First-principles data

formula & system & method & remark & result \\
\hline
amorphous SiO2 with 4.1×10¹⁴ OH/cm² & reaction O-H* + HfCp2Me2 → O-Hf(C5H5)2Me* + CH4 (HfCp2Me2 = bis(cyclopentadienyl)dimethylhafnium) at a full inhibitor layer of acetic acid (bound by AcOH + OH* → C2H3O2* + H2O; 3.4 per nm²), 1.45 nm² surface unit cell, gas-phase pressure of 10 Pa & transition-state theory on r2SCAN+rVV10 & not checked against measurements; one patch of a glass that a learned potential made; the slab has a lower form; with estimated vibrations & log10(A / s⁻¹) for the reaction from the adsorbed state at 250 °C 12.1; log10 of the forward rate constant from the adsorbed state (s⁻¹) at 250 °C -3.0 \\
amorphous Si3N4 with 4.3×10¹⁴ cm⁻² NH2 and 4.3×10¹⁴ cm⁻² NH & reaction Mo(CO)6 → MoC6O6(NH2)* (in which the surface's Si-N bond parts, with what it took from the surface in brackets) at a full inhibitor layer of butanoic acid (bound by nPrCOOH + NH2* → C4H7O2* + NH3; 4.3 per nm²), less one molecule per cell,, 1.16 nm² surface unit cell, gas-phase pressure of 10 Pa & transition-state theory on r2SCAN+rVV10 & not checked against measurements; its edge-sharing tetrahedra may be unusually reactive; one patch of a glass that a learned potential made; the slab has a lower form; with estimated vibrations & log10(A / s⁻¹) for the reaction from the adsorbed state at 250 °C 12.2; log10 of the forward rate constant from the adsorbed state (s⁻¹) at 250 °C -4.9 \\
amorphous HfO2 with 6.7×10¹⁴ OH/cm² & reaction HfCl4 → HfCl3* + Cl* at a full inhibitor layer of bis(dimethylamino)dimethylsilane (bound by SiMe2(NMe2)2 + H* → SiC4H12N* + C2H7N; 1.7 per nm²), less one molecule per cell,, 1.19 nm² surface unit cell, gas-phase pressure of 10 Pa & transition-state theory on r2SCAN+rVV10 & not checked against measurements; one patch of a glass that a learned potential made; with estimated vibrations & log10(A / s⁻¹) for the reaction from the adsorbed state at 250 °C 12.7; log10 of the forward rate constant from the adsorbed state (s⁻¹) at 250 °C 8.4 \\
clean Ru(0001) surface & reaction Zr(NMe2)4 → Zr(NMe2)3* + NMe2* (Zr(NMe2)4 = tetrakis(dimethylamido)zirconium), 1.01 nm² surface unit cell, gas-phase pressure of 10 Pa & transition-state theory on r2SCAN+rVV10 & this method missed its lab check on sticking probabilities; crowded by its periodic images; with estimated vibrations & log10(A / s⁻¹) for the reaction from the adsorbed state at 250 °C 13.2; log10 of the forward rate constant from the adsorbed state (s⁻¹) at 250 °C 6.4 \\
clean Cu(111) surface & reaction [C4H9S]* + Zr(NMe2)4 → NMe2* + [C4H9S]Zr(NMe2)3* (Zr(NMe2)4 = tetrakis(dimethylamido)zirconium) at a full inhibitor layer of butanethiol (bound by BuSH → C4H9S* + ½ H2; 6.1 per nm²), 1.48 nm² surface unit cell, gas-phase pressure of 10 Pa & transition-state theory on r2SCAN+rVV10 & not checked against measurements; a higher saddle may lie on the way; a surface atom is drawn up, over an unknown barrier; an inhibitor lifts off the surface, over an unknown barrier; from a constrained structure, not a true saddle; with estimated vibrations & log10(A / s⁻¹) for the reaction from the adsorbed state at 250 °C 10.7; log10 of the forward rate constant from the adsorbed state (s⁻¹) at 250 °C -18.1 \\
bare TiSi2 (C54) (001) & reaction Hf(NMe2)4 → C8H23HfN4* + H* (by C-H scission; Hf(NMe2)4 = tetrakis(dimethylamido)hafnium) at a full inhibitor layer of butylphosphonic acid (bound by BuPO3H2 → PC4H10O3* + H*; 3.8 per nm²), less one molecule per cell,, 1.57 nm² surface unit cell, gas-phase pressure of 10 Pa & transition-state theory on r2SCAN+rVV10 & not checked against measurements; the slab has a lower form; with estimated vibrations & log10(A / s⁻¹) for the reaction from the adsorbed state at 250 °C 8.1; log10 of the forward rate constant from the adsorbed state (s⁻¹) at 250 °C -0.5 \\
bare Mo(110) & reaction SiH3(NiPr2) → C6H16NSi* + H* (by C-H scission; SiH3(NiPr2) = (diisopropylamino)silane), 1.12 nm² cell, gas at 10 Pa & transition-state theory on r2SCAN+rVV10 & this method missed its lab check on sticking probabilities; with estimated vibrations & log10(A / s⁻¹) for the reaction from the adsorbed state at 250 °C 12.9; log10 of the forward rate constant from the adsorbed state (s⁻¹) at 250 °C 6.3 \\
clean W(110) surface & reaction WCl5 → WCl4* + Cl* at a full inhibitor layer of acetic acid (bound by AcOH → C2H3O2* + ½ H2; 7.4 per nm²), 1.48 nm² surface unit cell, gas-phase pressure of 10 Pa & transition-state theory on r2SCAN+rVV10 & not checked against measurements; from a constrained structure, not a true saddle; the adsorbed precursor is ionized, so this holds only at about one per cell; with estimated vibrations & log10(A / s⁻¹) for the reaction from the adsorbed state at 400 °C 12.6; log10 of the forward rate constant from the adsorbed state (s⁻¹) at 400 °C -27.6 \\
bare TiN(100) & reaction SiMe2(tBu)(NMe2) → C8H20NSi* + H* (by C-H scission, with the H going to the surface's N; SiMe2(tBu)(NMe2) = (tert-butyl)(dimethylamino)dimethylsilane), 1.16 nm² cell, gas at 10 Pa & transition-state theory on r2SCAN+rVV10 & this method missed its lab check on sticking probabilities; with estimated vibrations & log10(A / s⁻¹) for the reaction from the adsorbed state at 250 °C 13.0; log10 of the forward rate constant from the adsorbed state (s⁻¹) at 250 °C 3.3 \\